Within r2SCAN ΔSCF on r2SCAN+rVV10 geometries, a surface Hf atom (bonded to 6 O, and to O of the adsorbate; 1.9 Å below the adsorbate-free surface's top heavy atom) beside intact adsorbed RuO4 on (-111) face of monoclinic-phase HfO2 hydroxylated to 2.3 terminal and 2.3 bridging OH nm⁻² with 2.3 coadsorbed H2O nm⁻² (0.76 nm⁻² coverage) (remark: its lab check passed, but had no case like this; its calibration, in a metal, may not carry over; a bond of the surface opens; less sure for a transition metal in a compound) is found to have an EB(Hf 4f7/2) (adsorbate-free surface E_vac = 0, calibrated to one experimental line) of 20.95 eV.

Within LC-ωPBE-D3(BJ)/SMD//B3LYP-D4, the aqueous cleavage of the Si-N bond of Si(SiH3)3-NHSiH3 (a cluster model of silicon-rich nitride) by water (neat H₂O, associative path, 3 added explicit H₂O) (remark: this method missed its lab check; ωB97M-V's Si-N barriers are far below those from measured etch rates) is found to have a Gibbs energy of activation at 25 °C taken as the largest increase from the reactants or any preceding minimum of 105.8 kJ mol⁻¹ and a log10 of the pseudo-first-order Eyring rate constant per bond in s⁻¹ at 25 °C in pure water of -5.7.

Within HSE06 on r2SCAN geometries, an O atom (bonded to 2 In and 1 Ga; 2.79 Å from the defect) at an O vacancy holding one H (charge +1; as H on metal; the missing O was bonded to 1 In and 2 Ga; nearest metals Ga at 1.7 Å, Ga at 2.1 Å, In at 2.5 Å, Ga at 3.0 Å and Zn at 3.6 Å) in amorphous In-Ga-Zn-O (In:Ga:Zn = 3:2:1) (remark: such values missed their lab check; a learned potential made the glass) is found to have a C_Q(¹⁷O) of 5.89 MHz.

the elementary step *N2H4 → 2 *NH2 on Ru(0001) in the presence of 5.9 preadsorbed CH3 species per nm² (lateral cell area: 1.02 nm²) was studied in harmonic transition-state theory on rev-vdW-DF2 (remark: this method missed its lab check on clean surfaces' barriers; any barrier to entering the layer is left out), where its log10 of the probability of reaction per impinging gas molecule at 300 °C, provided the layer does not block it equals 0.0.

The band of the bend of SiH bonded to three Si (8 modes per cell) at the reacting site after the step BCl3(g) → BCl2* + Cl* (at two bonded surface atoms (bare Si and bare Si)) on H/Si(110) (H-capped everywhere but the reacting site) (A_cell = 1.3 nm²) was studied in DFT (PBEsol) (remark: not checked against measurements; the product may have lower forms), where its IR intensity per cell with the field normal to the surface equals 3.9 km/mol.

Within r2SCAN+rVV10//rev-vdW-DF2, Ir(acac)3* → Ir(CH3C(O)CC(CH3)O)(acac)2* + H* on Al-modified Ir(211) (Al coverage 4.4 nm⁻²) (1.82 nm² cell, acac: acetylacetonate) (remark: the same calculation in rev-vdW-DF2 missed its lab check on clean surfaces' barriers; the clean surface was searched harder than the layer) is found to have an ETS(covered) − ETS(clean), both relative to the gas phase of 0.12 eV.

cation-codoped polar orthorhombic ZrO2 containing La (12.5% of cation sites) and Mo (6.25% of cation sites) (zero external stress, single Zr26La4Mo2O64 SQS cell, lowest-lying free (unconstrained) switching path found, 32-f.u. cell) was studied in DFT (PBEsol) (remark: not checked against measurements; the path passes a structure below both polar states; its saddle is one of uniform reversal), where its switching barrier Eb equals 3.6 meV per formula unit.

Within r2SCAN meta-GGA, the As_Ga centre near the interface of HfO2-capped GaAs(110) (7.1 Å into GaAs from interface 2, lower (110) face of GaAs against HfO2, site bonded to 4 As) (remark: one site in one model; shallow levels aren't counted) is found to have a lowest-energy charge state with the Fermi level at the GaAs valence band edge of 2 e and a stable charge state at the CBM of GaAs of 0.00 e.

Within RPBE on r2SCAN geometries, a Ta-for-Al substitution in TiAlN2 (I41/amd) (ordered phase of the alloy) (remark: not checked against measurements) is found to have a heat of solution of tantalum (references: bulk Ta and bulk Al) of -0.19 eV.

HCHO* dissociation to HCO* + H* on PF3/Mo(110) with 3.6 PF3 species/nm² (lateral cell area: 1.12 nm²) was studied in optB88-vdW//rev-vdW-DF2 (remark: the same calculation in rev-vdW-DF2 missed its lab check on clean surfaces' barriers; any barrier to entering the layer is left out), where its ETS − E(gas-phase reactant) equals -1.99 eV.

Within G0W0@ωB97X-D3(BJ)//ωB97X-D3(BJ), gaseous InF(OH)2 (name: fluorodihydroxoindium) is found to have a binding energy of occupied level 1 counted down from the HOMO, degenerate levels counted once of 11.9 eV.

The Ru interstitial in orthorhombic antimony(III) selenide was studied in r2SCAN+rVV10, where its shortest Ru–Sb bond length, q = +3 equals 2.49 Å, its shortest Ru–Sb bond length, q = +2 equals 2.47 Å and its shortest Ru–Se bond length, q = -2 equals 2.53 Å.